Calculated properties

Ba2Ag4InGa3 (P-4m2) | r2SCAN meta-GGA | 5d-projected local density of states at the Fermi level per eV per barium atom 0.77 | 4d-projected local density of states at the Fermi level per eV per silver atom 0.075 | 5s-projected local density of states at the Fermi level per eV per indium atom 0.053 | 5p-projected local density of states at the Fermi level per eV per indium atom 0.69 | 4s-projected local density of states at the Fermi level per eV per gallium atom 0.046 | 4p-projected local density of states at the Fermi level per eV per gallium atom 0.97
SnZn2Ba2As4 (No. 12) | r2SCAN+rVV10 | 5d-projected local density of states at the Fermi level per eV per barium atom 0.016 | 3d-projected local density of states at the Fermi level per eV per zinc atom 0.002 | 5s-projected local density of states at the Fermi level per eV per tin atom 0.052 | 5p-projected local density of states at the Fermi level per eV per tin atom 0.012 | 4s-projected local density of states at the Fermi level per eV per arsenic atom 0.001 | 4p-projected local density of states at the Fermi level per eV per arsenic atom 0.069
FeIr2 (C2/m) | r2SCAN meta-GGA | 3d-projected local density of states at the Fermi level per eV per iron atom 0.57 | 5d-projected local density of states at the Fermi level per eV per iridium atom 0.68
Cu2BiTe2 (No. 194) | r2SCAN+rVV10 | 6s-projected local density of states at the Fermi level per eV per bismuth atom 0.020 | 6p-projected local density of states at the Fermi level per eV per bismuth atom 0.23 | 3d-projected local density of states at the Fermi level per eV per copper atom 0.11 | 5s-projected local density of states at the Fermi level per eV per tellurium atom 0.009 | 5p-projected local density of states at the Fermi level per eV per tellurium atom 0.48
GaPt4La2As3 (No. 115) | r2SCAN meta-GGA | 4p-projected local density of states at the Fermi level per eV per arsenic atom 0.28
Hf4TaC5 (R-3m) | r2SCAN meta-GGA | 5d-projected local density of states at the Fermi level per eV per hafnium atom 0.14 | 5d-projected local density of states at the Fermi level per eV per tantalum atom 0.46 | 2p-projected local density of states at the Fermi level per eV per carbon atom 0.15
AlRhCrTi (No. 216) | r2SCAN meta-GGA | 3d-projected local density of states at the Fermi level per eV per titanium atom 0.83 | 3d-projected local density of states at the Fermi level per eV per chromium atom 1.73 | 4d-projected local density of states at the Fermi level per eV per rhodium atom 0.31 | 3p-projected local density of states at the Fermi level per eV per aluminum atom 0.074
AlIr2Mn2Ti2Si (No. 115) | r2SCAN meta-GGA | 3d-projected local density of states at the Fermi level per eV per titanium atom 0.056 | 3d-projected local density of states at the Fermi level per eV per manganese atom 0.15 | 5d-projected local density of states at the Fermi level per eV per iridium atom 0.022 | 3p-projected local density of states at the Fermi level per eV per aluminum atom 0.005 | 3p-projected local density of states at the Fermi level per eV per silicon atom 0.007
BaAg2In4 (Cmmm) | r2SCAN meta-GGA | 5d-projected local density of states at the Fermi level per eV per barium atom 0.44 | 4d-projected local density of states at the Fermi level per eV per silver atom 0.040 | 5s-projected local density of states at the Fermi level per eV per indium atom 0.086 | 5p-projected local density of states at the Fermi level per eV per indium atom 0.31
Ga3In (No. 194) | r2SCAN meta-GGA | 5s-projected local density of states at the Fermi level per eV per indium atom 0.13 | 5p-projected local density of states at the Fermi level per eV per indium atom 0.25 | 4s-projected local density of states at the Fermi level per eV per gallium atom 0.12 | 4p-projected local density of states at the Fermi level per eV per gallium atom 0.29
Ga2Ir (No. 63) | r2SCAN meta-GGA | 5d-projected local density of states at the Fermi level per eV per iridium atom 0.22 | 4s-projected local density of states at the Fermi level per eV per gallium atom 0.023 | 4p-projected local density of states at the Fermi level per eV per gallium atom 0.11
ReAg3Br2Cl6 (No. 12) | r2SCAN+rVV10 | 4d-projected local density of states at the Fermi level per eV per silver atom 0.31 | 5d-projected local density of states at the Fermi level per eV per rhenium atom 0.78 | 4p-projected local density of states at the Fermi level per eV per bromine atom 0.46 | 3p-projected local density of states at the Fermi level per eV per chlorine atom 0.19
CrHf3S8 (R-3m) | r2SCAN+rVV10 | 3d-projected local density of states at the Fermi level per eV per chromium atom 1.01 | 5d-projected local density of states at the Fermi level per eV per hafnium atom 0.060 | 3p-projected local density of states at the Fermi level per eV per sulfur atom 0.59
Re3V2Ti (No. 123) | r2SCAN meta-GGA | 3d-projected local density of states at the Fermi level per eV per titanium atom 0.29 | 3d-projected local density of states at the Fermi level per eV per vanadium atom 0.28 | 5d-projected local density of states at the Fermi level per eV per rhenium atom 0.51
CoPd3 (R-3m) | r2SCAN meta-GGA | 3d-projected local density of states at the Fermi level per eV per cobalt atom 1.19 | 4d-projected local density of states at the Fermi level per eV per palladium atom 0.61
InAu2PtSr (No. 44) | r2SCAN meta-GGA | 4d-projected local density of states at the Fermi level per eV per strontium atom 0.32 | 5d-projected local density of states at the Fermi level per eV per platinum atom 0.30 | 5d-projected local density of states at the Fermi level per eV per gold atom 0.10 | 5s-projected local density of states at the Fermi level per eV per indium atom 0.12 | 5p-projected local density of states at the Fermi level per eV per indium atom 0.57
Y2ScPd2 (P4/mbm) | r2SCAN meta-GGA | 4d-projected local density of states at the Fermi level per eV per yttrium atom 0.83 | 3d-projected local density of states at the Fermi level per eV per scandium atom 1.09 | 4d-projected local density of states at the Fermi level per eV per palladium atom 0.11
Ni8Al2Sn (C2/m) | r2SCAN meta-GGA | 3d-projected local density of states at the Fermi level per eV per nickel atom 0.85 | 3p-projected local density of states at the Fermi level per eV per aluminum atom 0.26 | 5s-projected local density of states at the Fermi level per eV per tin atom 0.073 | 5p-projected local density of states at the Fermi level per eV per tin atom 0.23
AgCaSb (No. 194) | r2SCAN+rVV10 | 3d-projected local density of states at the Fermi level per eV per calcium atom 0.030 | 4d-projected local density of states at the Fermi level per eV per silver atom 0.004 | 5s-projected local density of states at the Fermi level per eV per antimony atom 0.002 | 5p-projected local density of states at the Fermi level per eV per antimony atom 0.009
AlPt3Ti2 (No. 65) | r2SCAN meta-GGA | 3d-projected local density of states at the Fermi level per eV per titanium atom 1.13 | 5d-projected local density of states at the Fermi level per eV per platinum atom 0.41 | 3p-projected local density of states at the Fermi level per eV per aluminum atom 0.21
Ru2SrSi2 (No. 139) | r2SCAN meta-GGA | 4d-projected local density of states at the Fermi level per eV per strontium atom 0.29 | 4d-projected local density of states at the Fermi level per eV per ruthenium atom 0.42 | 3p-projected local density of states at the Fermi level per eV per silicon atom 0.24
Ni6Cu3Al (P21/m) | r2SCAN meta-GGA | 3d-projected local density of states at the Fermi level per eV per nickel atom 0.97 | 3d-projected local density of states at the Fermi level per eV per copper atom 0.27 | 3p-projected local density of states at the Fermi level per eV per aluminum atom 0.20
V3MoRu2 (Cmmm) | r2SCAN meta-GGA | 3d-projected local density of states at the Fermi level per eV per vanadium atom 1.10 | 4d-projected local density of states at the Fermi level per eV per molybdenum atom 0.18 | 4d-projected local density of states at the Fermi level per eV per ruthenium atom 0.43
Mo15Se19 (No. 167) | r2SCAN meta-GGA | 4d-projected local density of states at the Fermi level per eV per molybdenum atom 0.73 | 4p-projected local density of states at the Fermi level per eV per selenium atom 0.27
Au5Ag6Pt (No. 12) | r2SCAN meta-GGA | 5d-projected local density of states at the Fermi level per eV per platinum atom 0.38 | 4d-projected local density of states at the Fermi level per eV per silver atom 0.035 | 5d-projected local density of states at the Fermi level per eV per gold atom 0.091
Mg2Ca4Ba (No. 65) | r2SCAN meta-GGA | 5d-projected local density of states at the Fermi level per eV per barium atom 1.62 | 3d-projected local density of states at the Fermi level per eV per calcium atom 0.79
MoRhP2 (P63/mmc) | r2SCAN meta-GGA | 4d-projected local density of states at the Fermi level per eV per molybdenum atom 0.52 | 4d-projected local density of states at the Fermi level per eV per rhodium atom 0.52 | 3p-projected local density of states at the Fermi level per eV per phosphorus atom 0.26
AgRh2Mg5 (No. 55) | r2SCAN meta-GGA | 4d-projected local density of states at the Fermi level per eV per rhodium atom 0.74 | 4d-projected local density of states at the Fermi level per eV per silver atom 0.037
Ag5TeO5 (No. 12) | r2SCAN meta-GGA | 4d-projected local density of states at the Fermi level per eV per silver atom 0.032 | 5s-projected local density of states at the Fermi level per eV per tellurium atom 0.010 | 5p-projected local density of states at the Fermi level per eV per tellurium atom 0.005 | 2p-projected local density of states at the Fermi level per eV per oxygen atom 0.038
Ba3Pa2PuAs6 (C2/m) | r2SCAN+rVV10 | 5d-projected local density of states at the Fermi level per eV per barium atom 0.51 | 6d-projected local density of states at the Fermi level per eV per protactinium atom 0.34 | 5f-projected local density of states at the Fermi level per eV per protactinium atom 1.89 | 6d-projected local density of states at the Fermi level per eV per plutonium atom 0.46 | 5f-projected local density of states at the Fermi level per eV per plutonium atom 1.08 | 4s-projected local density of states at the Fermi level per eV per arsenic atom 0.001
RhRuKAs2 (No. 119) | r2SCAN meta-GGA | 4d-projected local density of states at the Fermi level per eV per ruthenium atom 0.48 | 4d-projected local density of states at the Fermi level per eV per rhodium atom 0.29 | 4s-projected local density of states at the Fermi level per eV per arsenic atom 0.017 | 4p-projected local density of states at the Fermi level per eV per arsenic atom 0.23
La3RhPd2InSn2 (Amm2) | r2SCAN meta-GGA | 5s-projected local density of states at the Fermi level per eV per tin atom 0.024 | 5p-projected local density of states at the Fermi level per eV per tin atom 0.57